the product complex of the gas-phase ligand exchange TaF5 + SiH2I2 → TaF4I + SiH2FI (singlet) was studied in ωB97M-V//ωB97X-D3(BJ) (remark: not checked against measurements), where its H(298 K) − ΣH(free reactants, 298 K) equals -38.2 kJ mol⁻¹.